First-principles data

crystal	case	functional	remark	result
amorphous MoO3 with 4.1 OH per nm² (a model of molybdenum's native oxide)	reaction O-[C5H5N]* + MoO2Cl2 → O-MoOCl2(O[C5H5N])* at a full inhibitor layer of pyridine (bound by pyridine → C5H4N* + H*; 2.0 per nm²), less one molecule per cell,, 1.46 nm² cell, gas at 10 Pa	transition-state theory on rev-vdW-DF2//r²SCAN+rVV10	not checked against measurements; a lower path may exist; a structure isn't fully relaxed; from a constrained structure, not a true saddle; its electronic state is in doubt; one patch of a glass that a learned potential made; the product can fall back, so it assumes a further step that takes 1 s; with estimated vibrations	log10 of the net rate per site in s⁻¹, ignoring competing reactions (250 °C) -16.8; log10 of the net rate per site in s⁻¹, ignoring competing reactions (400 °C) -16.1; log10 of the net rate per site in s⁻¹, ignoring competing reactions (550 °C) -15.8
OH-covered wurtzite CoO(0001) (5.7 bridging OH/nm²) as a model for the native oxide on Co	reaction C2H5O* → C2H4O + H* at a full inhibitor layer of ethanol (bound by EtOH + OH* → C2H5O* + H2O; 5.7 per nm²), 1.40 nm² cell	transition-state theory on r²SCAN+rVV10	this method missed its lab check on layers' densities and losses; an unconfirmed saddle; the loss may only thin the layer; the saddle may be that of another motion; with estimated vibrations	log10 of the net rate per site in s⁻¹, ignoring competing reactions (150 °C) -5.8; log10 of the net rate per site in s⁻¹, ignoring competing reactions (250 °C) -1.2; log10 of the net rate per site in s⁻¹, ignoring competing reactions (350 °C) 1.9; log10 of the net rate per site in s⁻¹, ignoring competing reactions (450 °C) 4.0
pristine TiN(100)	reaction [C6H6N]* + TiI4 → I* + [C6H6N]TiI3* at a full inhibitor layer of aniline (bound by aniline → C6H6N* + ½ H2; 4.5 per nm²), 1.78 nm² cell	optB88-vdW//r²SCAN+rVV10	not checked against measurements; a higher saddle may lie on the way; from a constrained structure, not a true saddle	transition-state energy (relative to the separated reactants) 1.66 eV; activation barrier (from the adsorbed state) 2.29 eV
amorphous HfO₂ with 6.7 OH/nm²	reaction [C2H5O]* + Hf(MeCp)2Me(OMe) → Me* + [C2H5O]Hf(MeCp)2(OMe) (Hf(MeCp)2Me(OMe) = methoxo(methyl)bis(methylcyclopentadienyl)hafnium) at a full inhibitor layer of ethanol (bound by EtOH + OH* → C2H5O* + H2O; 5.9 per nm²), 1.19 nm² cell	r²SCAN+rVV10	not checked against measurements; a higher saddle may lie on the way; one patch of a glass that a learned potential made	transition-state energy (relative to the separated reactants) 2.72 eV; activation barrier (from the adsorbed state) 3.56 eV
amorphous Ta2O5 with 4.7 OH per nm², carrying the product of O-H* + Mo(NtBu)2(NMe2)2 → O-Mo(NtBu)2(NMe2)* + HNMe2	reaction Mo(NtBu)2(NMe2)* + H2 → MoH(NtBu)(NHtBu)(NMe2)*, 1.27 nm² cell, gas at 10 Pa	transition-state theory on ωB97M-V//r²SCAN+rVV10	not checked against measurements; one patch of a glass that a learned potential made; the reference surface relaxed to a lower form; the slab has a lower form; with estimated vibrations	log10 of the rate constant of the reaction from the adsorbed state in s⁻¹ (250 °C) -5.3
clean tungsten (110) surface	reaction Hf(NMe2)4 → Hf(NMe2)3* + NMe2* (Hf(NMe2)4 = tetrakis(dimethylamido)hafnium) at a full inhibitor layer of (3-aminopropyl)triethoxysilane (bound by APTES → SiC7H18NO2* + C2H5O*; 1.3 per nm²), 1.48 nm² cell, gas at 10 Pa	transition-state theory on rev-vdW-DF2//r²SCAN+rVV10	not checked against measurements; a product has no bond to the surface, and might desorb; an unconfirmed saddle; its electronic state is in doubt; the product can fall back, so it assumes a further step that takes 1 s; the reference layer relaxed to a lower form; with estimated vibrations	log10 of the net rate per site in s⁻¹, ignoring competing reactions (150 °C) -34.8; log10 of the net rate per site in s⁻¹, ignoring competing reactions (250 °C) -29.5; log10 of the net rate per site in s⁻¹, ignoring competing reactions (350 °C) -26.9
amorphous SiO₂ with 4.1 OH/nm²	Co(CO)3(NO) adsorbed, 1.45 nm² cell	optB88-vdW//r²SCAN+rVV10	not checked against measurements; one patch of a glass that a learned potential made; the slab has a lower form	molecular adsorption energy (negative if bound) -0.87 eV
bare Cu(111)	bis(ethylcyclopentadienyl)ruthenium adsorbed on a full inhibitor layer of imidazole (bound by imidazole → C3H3N2* + ½ H2; 6.1 per nm²), less one molecule per cell,, 1.48 nm² cell	r²SCAN+rVV10	not checked against measurements	molecular adsorption energy (negative if bound) -0.79 eV
rutile SnO₂(110) terminated by 4.7 terminal and 4.7 bridging OH groups per nm²	reaction O-H* + HfCl4 → O-HfCl3* + HCl, 1.29 nm² cell	HSE06-D3(BJ)//r²SCAN+rVV10	not checked against measurements; sensitive to the slab's thickness	reaction energy (from the separated reactants to the adsorbed products) -1.42 eV; reaction energy (from the separated reactants to the separated products) -1.00 eV; desorption energy of the gaseous product 0.41 eV
Ge(100)-(2×1), with one H on each dimer atom	reaction Ge-H* + MoF6 → Ge-F* + MoHF5, 1.28 nm² cell	r²SCAN+rVV10	-	Ge-F distance at the transition state (a bond that the reaction forms) 2.17 Å; Mo-H distance at the transition state (a bond that the reaction forms) 1.80 Å; Ge-H distance at the transition state (a bond that the reaction breaks) 1.71 Å; Mo-F distance at the transition state (a bond that the reaction breaks) 2.05 Å; lower bound on the transition state's imaginary frequency 109 cm-1; zero-point correction to the transition-state energy (relative to the separated reactants) 0.03 eV
clean platinum (111) surface	reaction C5H14NSi* → CH2* + C4H12NSi* at a full inhibitor layer of (dimethylamino)trimethylsilane (bound by SiMe3(NMe2) → SiC5H14N* + ½ H2; 1.8 per nm²), 1.67 nm² cell	r²SCAN+rVV10	-	Si-C distance at the transition state (a bond that the reaction breaks) 1.97 Å; lower bound on the transition state's imaginary frequency 167 cm-1; zero-point correction to the activation barrier -0.05 eV
amorphous WO3 with 4.1 OH per nm² (a model of tungsten's native oxide), carrying the product of O-H* + Ru(EtCp)(NC4H4) → O-Ru(EtCp)* + pyrrole	reaction Ru(EtCp)* + H2 → RuH* + EtCpH, 1.46 nm² cell, gas at 10 Pa	transition-state theory on HSE06-D3(BJ)//r²SCAN+rVV10	not checked against measurements; a lower path may exist; includes a rearrangement of the surface; one patch of a glass that a learned potential made; the reference surface relaxed to a lower form; with estimated vibrations	Arrhenius activation energy of the reaction from the adsorbed state (250 °C) 1.51 eV; log10 of the rate constant of the reaction from the adsorbed state in s⁻¹ (250 °C) -1.5; log10 of the forward rate per site in s⁻¹, ignoring the reverse reaction (250 °C) -6.6
bare Mo(110)	reaction MoCl5 → MoCl4* + Cl* at a full inhibitor layer of FC6H4NH2 (bound by FC6H4NH2 → C6H5NF* + ½ H2; 2.6 per nm²), 1.54 nm² cell	r²SCAN+rVV10	not checked against measurements; from a constrained structure, not a true saddle; the inhibitors move aside, over an unknown barrier	transition-state energy (relative to the separated reactants) -2.69 eV
β-Si₃N₄(0001) with 6.0 Si-H/nm² and 6.0 NH/nm²	reaction MoF6 → MoF5* + F* (opening one of the surface's Si-N bonds), 1.50 nm² cell	optB88-vdW//r²SCAN+rVV10	r2SCAN+rVV10 missed its lab check on barriers; includes a rearrangement of the surface; the adsorbed molecule has a nearly broken bond; the path was followed in a higher electronic state	activation barrier (from the adsorbed state) 2.78 eV
amorphous Al₂O₃ with 7.2 OH/nm²	reaction [C2H3O2]* + MoO2(acac)2 → acac* + [C2H3O2]MoO2(acac)* (MoO2(acac)2 = bis(acetylacetonato)dioxomolybdenum) at a full inhibitor layer of acetic acid (bound by AcOH + OH* → C2H3O2* + H2O; 5.4 per nm²), 1.11 nm² cell	r²SCAN+rVV10	not checked against measurements; one patch of a glass that a learned potential made; the reference layer relaxed to a lower form; the slab has a lower form	reaction energy (from the separated reactants to the adsorbed products) 0.35 eV
Si₀.₅Ge₀.₅(100)-2×1 surface with one hydrogen atom bonded to each end of every dimer	reaction Ge-H* + Ru(dmbd)(CO)3 → Ge-Ru(CO)3(dmbd·H)* (Ru(dmbd)(CO)3 = tricarbonyl(2,3-dimethylbutadiene)ruthenium), 1.22 nm² cell	rev-vdW-DF2//r²SCAN+rVV10	r2SCAN+rVV10 missed its lab check on barriers; one random arrangement of the alloy; the saddle may be that of another motion	activation barrier (from the adsorbed state) 1.34 eV; transition-state energy (relative to the separated reactants) 0.83 eV
hydroxylated m-ZrO₂(1̄11) surface (4.5 bridging OH/nm²)	(1,3-cyclohexadiene)(p-cymene)ruthenium adsorbed, 1.33 nm² cell	transition-state theory on r²SCAN+rVV10	not checked against measurements	Arrhenius activation energy of molecular desorption (250 °C) 1.08 eV; log10 of the prefactor of molecular desorption in s⁻¹ (250 °C) 18.8; log10 of the rate constant of molecular desorption in s⁻¹ (150 °C) 5.9; log10 of the rate constant of molecular desorption in s⁻¹ (250 °C) 8.4; log10 of the rate constant of molecular desorption in s⁻¹ (350 °C) 10.0; log10 of the rate constant of molecular desorption in s⁻¹ (450 °C) 11.2
bare WC(0001), ending in W	reaction RuCp2 → C10H9Ru* + H* (by C-H scission; RuCp2 = bis(cyclopentadienyl)ruthenium), 0.88 nm² cell	rev-vdW-DF2//r²SCAN+rVV10	r2SCAN+rVV10 missed its lab check on barriers; a lower, reacted state exists; the adsorbed molecule has a nearly broken bond; the saddle may be that of another motion	activation barrier (from the adsorbed state) 0.41 eV
model ruthenium native oxide, disordered RuO₂ on Ru(0001), OH density 3.8 per nm²	tetrakis(dimethylamido)hafnium adsorbed on a full inhibitor layer of bis(dimethylamino)dimethylsilane (bound by SiMe2(NMe2)2 + H* → SiC4H12N* + C2H7N; 1.9 per nm²), less one molecule per cell,, 1.57 nm² cell	transition-state theory on optB88-vdW//r²SCAN+rVV10	not checked against measurements; its electronic state is in doubt; one patch of a glass that a learned potential made; with estimated vibrations	Arrhenius activation energy of molecular desorption (250 °C) 2.01 eV; log10 of the rate constant of molecular desorption in s⁻¹ (150 °C) -1.8; log10 of the rate constant of molecular desorption in s⁻¹ (250 °C) 2.8; log10 of the rate constant of molecular desorption in s⁻¹ (350 °C) 5.9
Si(100)-(2×1), with one H on each dimer atom, carrying the product of Ru(chd)(CO)3 → Ru(chd)(CO)2* + CO	reaction RuH(chd)(CO)2* + H2 → RuH2(CO)2(chd·H)*, 1.18 nm² cell	r²SCAN+rVV10	not checked against measurements; other bonds change too	reaction energy (from the separated reactants to the adsorbed products) 0.40 eV
clean ruthenium (0001) surface	reaction Ta(NtBu)(NMe2)3 → Ta(NtBu)(NMe2)2* + NMe2* (Ta(NtBu)(NMe2)3 = (tert-butylimido)tris(dimethylamido)tantalum) at a full inhibitor layer of butanethiol (bound by BuSH → C4H9S* + ½ H2; 5.7 per nm²), less one molecule per cell,, 1.57 nm² cell	r²SCAN+rVV10	not checked against measurements; a structure isn't fully relaxed; from a constrained structure, not a true saddle	transition-state energy (relative to the separated reactants) 4.88 eV; activation barrier (from the adsorbed state) 5.66 eV; shift of the transition-state energy by the inhibitor (inhibited less uninhibited surface, each at its best site) 8.52 eV
hydroxylated wurtzite ZnO(0001) (5.6 bridging OH/nm²)	reaction O-H* + HfCl4 → O-HfCl3* + HCl at a full inhibitor layer of (dimethylamino)trimethylsilane (bound by SiMe3(NMe2) + H* → SiC3H9* + C2H7N; 2.8 per nm²), 1.44 nm² cell	rev-vdW-DF2//r²SCAN+rVV10	not checked against measurements; a surface atom is drawn up, over an unknown barrier; from a constrained structure, not a true saddle; other bonds change too; the polar slab has an unscreened field; the top may be a constrained point on the way into the layer	transition-state energy (relative to the separated reactants) 0.44 eV; shift of the transition-state energy by the inhibitor (inhibited less uninhibited surface, each at its best site) 2.85 eV
Cu2O(100) with 5.6 bridging OH per nm² (a model of copper's native oxide), carrying the product of O-H* + RuCpEt(CO)2 → O-RuEt(CO)2* + CpH	H2 adsorbed, 1.43 nm² cell	transition-state theory on rev-vdW-DF2//r²SCAN+rVV10	not checked against measurements; the precursor's own reaction is doubtful	log10 of the rate constant of molecular desorption in s⁻¹ (250 °C) 13.0; log10 of the rate constant of molecular desorption in s⁻¹ (350 °C) 13.0; log10 of the rate constant of molecular desorption in s⁻¹ (450 °C) 12.9
pristine cubic TaN(100), distorted	reaction MoOCl4 → MoOCl3* + Cl*, 1.54 nm² cell	optB88-vdW//r²SCAN+rVV10	not checked against measurements; a structure isn't fully relaxed; its electronic state is in doubt; other bonds change too; the ideal slab's distortion is peculiar to this cell	reaction energy (from the separated reactants to the adsorbed products, with the surface annealed) -7.40 eV